1. orthorhombic TiSiO4 [Cmmm], +1.6% biaxial strain in the (001) plane: DFT (PBE) (remark: without LO-TO splitting) highest Γ-point phonon frequency 798 cm⁻¹